Simulation summary

Mg3ZnS3O (Amm2, no. 38), neutral antisite Mg on the Zn sublattice (Mg_Zn), 32-atom supercell, elemental reference states
functional: PBEsol
formation energy: -1.03 eV

YSc3InN5 (R3m, no. 160), neutral antisite Y on the Sc sublattice (Y_Sc) (site 2 of 3), 30-atom supercell, elemental reference states
functional: PET-OMAD-S (machine-learned potential)
formation energy: 0.55 eV

Sc6GaTe2 (P-62m, no. 189), neutral missing Sc atom (V_Sc) (12-fold site), 27-atom supercell, elemental reference states
functional: PET-OMat-S (machine-learned potential)
formation energy: 1.38 eV

altaite (lead monotelluride), neutral missing Te atom (V_Te), 32-atom simulation cell, Te-rich chemical potentials
functional: PBEsol
formation energy: 2.04 eV

Ti5SiN8 (I-4, no. 82), neutral H at an interstitial site (H_i), 28-atom supercell, elemental reference states
functional: r2SCAN
formation energy: 0.30 eV

GaAl3N4 (P3m1), neutral Al vacancy (site 1 of 3), 32-atom cell, from the pure elements
functional: PET-OMat-S (machine-learned potential)
formation energy: 8.87 eV

TaNbO5 (Pmc21, no. 26), neutral missing O atom (V_O) (next to 1 Nb and 1 Ta), 28-atom supercell, elemental reference states
functional: PBEsol
formation energy: 5.58 eV

LiAg3 (P63/mmc), neutral Ag interstitial, under +3% of biaxial strain in the (0001) plane, 24-atom cell, Ag-rich
functional: PET-OMat-S (machine-learned potential)
formation energy: 1.52 eV

titanium monosilicide (Cmmm, no. 65), neutral missing Si atom (V_Si), +0.8% biaxial (010) strain, 32-atom supercell, Si-rich conditions
functional: PET-OMat-S (machine-learned potential)
formation energy: 1.82 eV

AlGaAs2 (Cm, no. 8), neutral missing As atom (V_As) (site 1 of 4), 36-atom supercell, elemental reference states
functional: LDA
formation energy: 3.47 eV

Hf2ZrS3Se3, neutral missing Se atom (V_Se) (next to 1 Hf and 2 Zr) in a sheet, 27-atom supercell, elemental reference states
functional: PET-OMat-S (machine-learned potential)
formation energy: 2.69 eV

Mg14SiBi (Amm2, no. 38), neutral missing Mg atom (V_Mg) (site 1 of 7), 32-atom supercell, elemental reference states
functional: MACE-MPA-0 (machine-learned potential)
formation energy: 0.81 eV

Se (P3121), neutral Li interstitial, 27-atom cell, from the pure elements
functional: PET-OMAD-S+D3(BJ) (machine-learned potential)
formation energy: -1.11 eV

Si8C5Ge3 (P-4, no. 81), neutral missing C atom (V_C) (site 4 of 4), 32-atom supercell, elemental reference states
functional: PET-OMat-S (machine-learned potential)
formation energy: 2.23 eV

Cu2GaAlS4 (I-4, no. 82), neutral missing Cu atom (V_Cu) (site 1 of 2), biaxially strained by +2.25% in the (001) plane, supercell of 32 atoms, pure-element chemical potentials
functional: PBE
formation energy: 0.78 eV

antiperovskite La3InN (Pm-3m), neutral N vacancy, 40-atom cell, from the pure elements
functional: r2SCAN
formation energy: 4.24 eV

Mo4S3Se3Te2 (Pm, no. 6), neutral missing Te atom (V_Te) (site 1 of 2), 24-atom supercell, elemental reference states
functional: LDA
remark: doubtful: it includes the strain energy of another functional's geometry
formation energy: 2.29 eV

GaAl5N6 (P3m1), neutral Al vacancy (site 4 of 5), 48-atom cell, from the pure elements
functional: SevenNet-0 (machine-learned potential)
formation energy: 8.95 eV

BiSbTe3, neutral missing Bi atom (V_Bi) in a sheet, 20-atom supercell, elemental reference states
functional: PBEsol
formation energy: 2.08 eV

Mn2SSe (R-3m, no. 166), neutral antisite Se on the Mn sublattice (Se_Mn), 28-atom supercell, elemental reference states
functional: PBEsol
remark: doubtful
formation energy: 1.16 eV

InAlO3 (P63/mmc), neutral O interstitial, 30-atom cell, from the pure elements
functional: PBE+D3(BJ)
remark: doubtful: it includes the strain energy of another functional's geometry
formation energy: 2.15 eV

Ga2AlAs3 (P21), neutral Al-on-As antisite (next to 1 Al and 3 Ga), 24-atom cell, from the pure elements
functional: r2SCAN
formation energy: 2.98 eV

TaWMo2P4 (Amm2, no. 38), neutral missing Mo atom (V_Mo) (site 2 of 2), 24-atom supercell, elemental reference states
functional: r2SCAN
formation energy: 2.28 eV

HfSn2GeO8 (Pm, no. 6), neutral missing O atom (V_O) (site 2 of 8), 24-atom supercell, elemental reference states
functional: PBE
remark: doubtful
formation energy: 3.87 eV

HfTi3N4 (Pmmm, no. 47), neutral missing Hf atom (V_Hf), 32-atom supercell, elemental reference states
functional: PET-MAD-S 1.6 (machine-learned potential)
formation energy: 3.06 eV

Zn4Te3S (P-43m, no. 215), neutral antisite Te on the Zn sublattice (Te_Zn), 32-atom supercell, elemental reference states
functional: PET-OMat-S (machine-learned potential)
formation energy: 2.57 eV

O3-NaTiO2, neutral antisite Na on the Ti sublattice (Na_Ti), 28-atom supercell, elemental reference states
functional: PET-OMat-S (machine-learned potential)
formation energy: 0.66 eV

Sc3Al2N5 (R-3m), neutral N vacancy (site 1 of 3), 40-atom cell, from the pure elements
functional: PBE
remark: doubtful: it includes the strain energy of another functional's geometry
formation energy: 3.69 eV

LiPdO6Cl (P312, no. 149), neutral H at an interstitial site (H_i), 27-atom supercell, elemental reference states
functional: PBE
formation energy: -1.36 eV

In2GaAlO6 (R3, no. 146), neutral Li at an interstitial site (Li_i), 40-atom supercell, elemental reference states
functional: PBE
formation energy: 0.45 eV

α-quartz germanium(IV) oxide, neutral missing Ge atom (V_Ge), 27-atom simulation cell, Ge-rich chemical potentials
functional: r2SCAN
remark: doubtful: it includes the strain energy of another functional's geometry
formation energy: 12.19 eV

Sb2Te3, neutral Sb-on-Te antisite (3-fold site) in a sheet, under -2% of biaxial strain in its plane, 45-atom cell, Sb-rich
functional: PBE
formation energy: 0.62 eV